DFT results

tetragonal WB / r2SCAN (remark: not checked against measurements) / total Fermi surface area, summed over both spins: 29.2 Å⁻² / Fermi velocity averaged over the Fermi surface: 7.46 ×10⁵ m/s / density of states at the Fermi level: 0.277 states/(eV atom)